1. F⁻-induced Si–O bond scission in Si(CH₃)(OH)₂–OH (low-k SiCOH cluster model) in aqueous solution, 3 additional explicit H₂O, etchant at 1 mol L⁻¹, associative reaction path: DLPNO-CCSD(T)/CBS//B3LYP-D4 plus ωB97M-V/SMD solvation (remark: this method missed its lab check; the change with temperature is unreliable) per-bond log10 TST rate (rate in s⁻¹) for 1 M etchant at T = 80 °C -1.7
2. amorphous Si3N4 with 4.3 NH2 and 4.3 NH per nm², reaction [C6H4N3]* + MoO2Cl2 → Cl* + [C6H4N3]MoO2Cl at a full inhibitor layer of benzotriazole (bound by benzotriazole + NH2* → C6H4N3* + NH3; 3.4 per nm²), 1.16 nm² cell, gas at 10 Pa: transition-state theory on ωB97M-V//r²SCAN+rVV10 (remark: not checked against measurements; an unconfirmed saddle; its edge-sharing tetrahedra may be unusually reactive; one patch of a glass that a learned potential made; the slab has a lower form; with estimated vibrations) log10 of the site-normalised net rate (s⁻¹) at 250 °C, parallel reactions not considered -5.8, log10 of the site-normalised net rate (s⁻¹) at 400 °C, parallel reactions not considered -4.6, log10 of the site-normalised net rate (s⁻¹) at 550 °C, parallel reactions not considered -3.8
3. Ti-on-S defect at an inner S position in a single layer of TiS₃ in vacuum: r²SCAN+rVV10+SOC (remark: such values missed their lab check) (2+/+) double donor level above the valence band -0.30 eV, (2+/+) double donor level below the conduction band 0.81 eV, vacuum-aligned ε(+2/+1) -5.88 eV
4. layer of surface-bound NO on (131)-oriented C54-TiSi₂ with silicon–titanium termination (unit cell with a < b < c), A = 1.11 nm²: rev-vdW-DF2 (remark: the surface itself rearranges; at best metastable in rev-vdW-DF2) work function of the adsorbate-covered surface at 7.2 per nm² 6.36 eV, mean atoms-in-molecules (Bader) net charge per adsorbate at 7.2 per square nanometre -1.78 e, work function of the adsorbate-covered surface at 8.1 per nm² 6.43 eV, mean atoms-in-molecules (Bader) net charge per adsorbate at 8.1 per square nanometre -1.76 e
5. BN (F-43m): PBEsol lattice parameter a 3.606 Å [lab value: a = 3.615 Å (zinc blende, high-pressure form)]
6. gaseous Zn(SMe)2, name: bis(methanethiolato)zinc: ωB97X-D3(BJ) Hirshfeld charge q(Zn) 0.46 e, Hirshfeld charge on each methanethiolato ligand -0.23 e
7. gas-phase reaction InH2(OH) → InH + H2O: r²SCAN-D4//PBE0-D3(BJ) (remark: not checked against measurements) enthalpy change of the reaction at 298 K 54.6 kJ mol⁻¹
8. Si(100)-(2×1), with one H on each dimer atom versus amorphous Si3N4 with 4.3 NH2 and 4.3 NH per nm², initial uptake of Si2Cl6 with no inhibitor, gas-phase precursor at a pressure of 10 Pa: transition-state theory on rev-vdW-DF2//r²SCAN+rVV10 (no better than guessing on published processes) (remark: this method missed its lab check on sticking probabilities; first steps on ideal surfaces, not a film's selectivity; one patch of a glass that a learned potential made; the limits are for a further step that takes 1 s or no time; the slab has a lower form; this approach missed its lab check on selectivity) decadic logarithm of the rate of uptake on H-terminated Si normalised to that on Si₃N₄ (lower bound, 250 °C) -14.8, decadic logarithm of the rate of uptake on H-terminated Si normalised to that on Si₃N₄ (lower bound, 400 °C) -11.0, decadic logarithm of the rate of uptake on H-terminated Si normalised to that on Si₃N₄ (lower bound, 550 °C) -8.6, upper bound of log₁₀ of the uptake rate on hydrogen-terminated silicon relative to Si₃N₄ at 250 °C -11.7, upper bound of log₁₀ of the uptake rate on hydrogen-terminated silicon relative to Si₃N₄ at 400 °C -8.6, upper bound of log₁₀ of the uptake rate on hydrogen-terminated silicon relative to Si₃N₄ at 550 °C -6.7
9. an isolated pair of neutral Al and Kr atoms, lowest electronic state found, relative to the separate atoms: scalar-relativistic PBE0 (remark: not checked against measurements) energy relative to the separated atoms at R = 0.2 Å 8888.4 eV, energy relative to the separated atoms at R = 0.25 Å 5553.2 eV, energy relative to the separated atoms at R = 0.3 Å 3619.0 eV, energy relative to the separated atoms at R = 0.35 Å 2464.6 eV, energy relative to the separated atoms at R = 0.4 Å 1752.3 eV, energy relative to the separated atoms at R = 0.45 Å 1293.6 eV
10. an O vacancy holding one H in amorphous In-Ga oxide (In:Ga = 3:1): r²SCAN (remark: a learned potential made the glass; not checked against measurements; in r2SCAN it would probably ionise first at some sites) site-to-site standard deviation of the minimum single-hop barrier from metal-bound H to a hydroxyl, q = +1 0.35 eV, lowest single-hop barrier, standard deviation over sites (q = +1, H moves among the metals) 0.56 eV
11. RP-phase Sr₂ZrO₄, (001)-oriented film, -2% in-plane biaxial strain, Pbca phase, ideal RP cell axes, a ≤ b: LDA (remark: the same calculation in r2SCAN+rVV10 missed its lab check; r2SCAN+rVV10 missed a lab check of how strain shifts anatase's soft mode) ω_soft (E ∥ a) 87 cm-1, soft-mode frequency ωs in the b direction 87 cm-1, polar soft-mode frequency ωSM along c 188 cm-1, Δε_soft/ε_ion along a 0.12, relative weight of the soft mode in the phonon part of the permittivity (E ∥ b) 0.12, fractional soft-mode contribution to ε_ion along c 0.24
12. Ni(Me-amd)2 adsorbed on Al/Ni-terminated NiAl(110) precovered with 21.9 Ni per nm², 1.64 nm² cell, Me-amd: N,N'-dimethylacetamidinate: rev-vdW-DF2 (remark: this method missed its lab check on clean surfaces; the surface itself rearranges; the program warned about an electronic state) adsorbate binding energy (negative = attractive) -3.87 eV
13. Si-N bond breaking by H2O (aqueous, Si3N4 cluster model Si(NH₂)₃-NHSi(OH)₃), in neat water with 3 additional explicit waters, associative route: PBE0-D3(BJ)/SMD//B3LYP-D4 (remark: this method missed its lab check) ΔG of the reactant complex vs. separated reactants (25 °C) -2.6 kJ mol⁻¹, first transition-state free energy with respect to infinitely separated reactants (silicon–oxygen bond formation and hydrogen transfer, 25 °C) 46.3 kJ mol⁻¹, ΔG for forming the first intermediate, an adduct, from the separate reactants at 25 °C -11.5 kJ mol⁻¹, free energy of the hydrogen-transfer transition state TS2 with respect to the isolated reactants at 25 °C 22.8 kJ mol⁻¹, Gibbs free energy of the second intermediate (adduct) relative to the separated reactants at 25 °C -12.0 kJ mol⁻¹, G(INT3, adduct) − G(separated reactants) at 25 °C 10.0 kJ mol⁻¹
14. WSi2 (I4/mmm), Ni migration by the vacancy mechanism, on Si's site, paired with a vacancy of Si: r²SCAN (remark: not checked against measurements; may not be converged with the cell's size; a lower, disordered structure isn't counted) Eb(solute–vacancy), with Eb > 0 for attraction -0.47 eV
15. unsupported (001) nanosheet comprising 6 cationic layers of m-ZrO₂ (P21/c), uncapped, biaxial strain: +3%: HSE06 on r²SCAN+rVV10 geometries (remark: not checked against measurements) E_surf (mean of both faces, relative to the equally strained crystal) 1.43 J/m^2, total energy minus that of the strain-free bulk P21/c structure 511.2 meV per cation, parent-crystal energy at the film's strain, referenced to the bulk monoclinic P21/c phase at zero strain 87.0 meV per cation, vacuum-level difference ΔE_vac between the two sides (absolute value) 0.00 eV
16. Ru(0001) (clean surface), reaction Ru(EtCp)2 → C14H17Ru* + H* (by C-H scission; Ru(EtCp)2 = bis(ethylcyclopentadienyl)ruthenium) at a full inhibitor layer of methoxytrimethylsilane (bound by SiMe3(OMe) → SiC4H11O* + ½ H2; 2.5 per nm²), less one molecule per cell,, supercell area of 1.57 nm²: rev-vdW-DF2//r²SCAN+rVV10 (remark: not checked against measurements; a higher saddle may lie on the way) ETS relative to the separated reactants 0.14 eV, ΔE‡ (from the adsorbed state) 0.92 eV, change in transition-state energy due to the inhibitor (inhibited − uninhibited, most favorable site on each) 1.97 eV
17. gaseous SbO2F, name: fluorodioxoantimony: ωB97M-V//ωB97X-D3(BJ) change in cation energy upon geometry optimization from the neutral structure -0.48 eV, negative-ion energy change on relaxing from the neutral's geometry -1.38 eV
18. quartz (silicon dioxide) (P3₂21), Ge_Si–Naᵢ center, net charge +1 e: r²SCAN atoms-in-molecules (AIM) charge of one oxygen atom 1.3 Å from the defect's center -1.48 e, atoms-in-molecules (AIM) charge of one oxygen atom 2.1 Å from the defect's center -1.46 e, atoms-in-molecules (AIM) charge of one oxygen atom 2.2 Å from the defect's center -1.45 e, atoms-in-molecules (AIM) charge of one silicon atom 2.6 Å from the defect's center 3.25 e, atoms-in-molecules (AIM) charge of one oxygen atom 2.6 Å from the defect's center -1.64 e, O Bader charge (mean of 2 atoms, 2.9 Å from defect centre) -1.64 e
19. the gas-phase ligand exchange SnCl4 + AlI3 → SnCl3I + AlClI2: PW6B95-D3(BJ) on a saddle from the learned potential OrbMol-v2 (remark: not checked against measurements; DFT didn't confirm this saddle) electronic energy of the singlet transition state relative to the separated reactants -45.3 kJ mol⁻¹
20. copper (Cu) (Fm3̄m), Os solute substituting for Cu at the edge dislocation with Burgers vector 1/2⟨110⟩, slip vector 1/2⟨110⟩ on (111), line sense along ⟨112⟩, one defect per 8.7 Å of dislocation length: r²SCAN on PBEsol geometries (remark: this method missed its lab check) segregation energy to the dislocation, sign chosen so that positive means attraction 0.05 eV
21. gas-phase electron-impact dissociative ionization AlCl(NCO) + e⁻ → NCO⁺ + AlCl + 2e⁻: r²SCAN-D4//ωB97X-D3(BJ) (remark: not checked against measurements) thermodynamic energy threshold E_thr at 0 K 15.13 eV
22. rupture of the Si–O linkage of SiF₃-OSiH₃ (a molecular model of SiO₂) on attack by HF together with HCl in water, associative mechanism, 3 additional explicit waters, preformed etchant complex at 1 mol/L: PBE0-D3(BJ)/SMD//B3LYP-D4 (remark: this method missed its lab check; the change with temperature is unreliable) log10 of the Eyring rate constant per bond (s⁻¹) at 80 °C and 1 M preassociated etchant 4.2
23. amorphous InGaZnO4 of low density (4.75 g/cm³), Zn atom (bonded to 4 O at 1.88 to 2.06 Å), defect-free, quenched sample 8: HSE06 on r²SCAN geometries (remark: such values missed their lab check; a learned potential made the glass) QCC C_Q for Zn-67 29.2 MHz
24. vitreous HfAl₂O₅, reaction Hf-O + H2O → Hf-OH + H-O of one molecule with one Hf-O bond, one site picked for a low TS, d(Hf–O) = 2.07 Å, CN(attacked Hf) = 7 O, CN(leaving O) = 2 Al + 1 Hf, angles to the bond at O = 103°, 104°: r²SCAN+rVV10 (remark: this method missed its lab check on reaction energies; a learned potential made the glass; other bonds change too; the search is unsure in glasses with a metal; the attacked bond doesn't fully break; includes a lasting rearrangement of the glass) energy of reaction from the separated gas molecule and glass, negative when energetically favored -0.82 eV